Computed values

B3LYP-D4/C-PCM gives the second transition state in the aqueous cleavage of the Si-C bond of Si(OH)3-CH2SiH3 (a cluster model of SiC or SiCO) by F⁻ (1 further explicit water, etchant at 1 mol/L, associative path; at this point: Si-C breaks and H transfer) a d(Si–C) for the bond to the leaving group of 2.833 Å and an abs(ν_imag) of 293 cm^-1.

ωB97X-D3(BJ) gives the activated complex through which AlH(CH₃)₂ and SiH₂Cl₂ exchange ligands in the gas phase to form AlH₂(CH₃) and SiHCl₂CH₃ (singlet path) a forming Si–C bond length of 2.20 Å and a Mayer's bond order for the nascent silicon-carbon bond of 0.59.

B3LYP-D4/C-PCM predicts that the second transition state in the aqueous cleavage of the Si-C bond of Si(OH)F2-CH2SiH3 (a cluster model of SiC or SiCO) by water (3 further explicit waters, in pure water, associative path; at this point: Si-C breaks and 2 H transfers) has a d(Si–C) for the bond to the leaving group of 2.031 Å and an abs(ν_imag) of 655 cm^-1.

B3LYP-D4/C-PCM gives the second transition state in the aqueous cleavage of the Si-C bond of Si(OH)3-C≡CH (a cluster model of a low-k film, as made or after a plasma) by acid hydrolysis with H3O⁺ (3 further explicit waters, etchant at 1 mol/L, associative path; at this point: Si-C breaks and 3 H transfers) a d(Si–C) for the bond to the leaving group of 2.174 Å and an abs(ν_imag) of 1082 cm^-1.

ωB97X-D3(BJ) gives the reactant complex of the gas-phase ligand exchange Al(CH3CH(CH3)O)(CH3)2 + SiH3N(CH3)2 → Al(CH3CH(CH3)O)(N(CH3)2)(CH3) + SiH3CH3 (singlet) a distance between the Si and C atoms that become bonded in the reaction of 3.97 Å and a Mayer bond order for the silicon–carbon bond established in the course of the reaction of 0.00.

ωB97X-D3(BJ) gives gas-phase ligand exchange between SiCl(CH₃)₃ and Zn(C₂H₅)₂ to form Si(CH₂CH₃)(CH₃)₃ and Zn(C₂H₅)Cl a Si-C distance (new bond, first product) of 1.88 Å, a Si–C Mayer bond order in the first product (new bond) of 1.07, a Hirshfeld atomic charge of silicon in product 1 of 0.38 e, a length of the new zinc–chlorine bond in the second reaction product of 2.11 Å, a Mayer bond order of the second product's new zinc–chlorine bond of 1.02 and a net charge on Zn in the second product from Hirshfeld population analysis of 0.50 e.

B3LYP-D4/C-PCM gives the first transition state in the aqueous cleavage of the Si-C bond of Si(OH)2F-CH3 (a cluster model of a low-k organosilicate) by HF (3 further explicit waters, etchant at 1 mol/L, associative path; at this point: Si-F forms and H transfer) a d(Si–C) for the bond to the leaving group of 1.856 Å, an abs(ν_imag) of 153 cm^-1, a forming Si–F bond distance of 2.149 Å and a ∠(incoming group···central atom–leaving group) of 86 °.

B3LYP-D4/C-PCM predicts that the first transition state in the aqueous cleavage of the Si-C bond of SiF3-CH3 (a cluster model of a low-k organosilicate) by HF2⁻ (1 further explicit water, etchant at 1 mol/L, associative path; at this point: Si-F forms and H transfer) has a d(Si–C) for the bond to the leaving group of 1.828 Å, an abs(ν_imag) of 84 cm^-1, a forming Si–F bond distance of 2.448 Å and a ∠(incoming group···central atom–leaving group) of 84 °.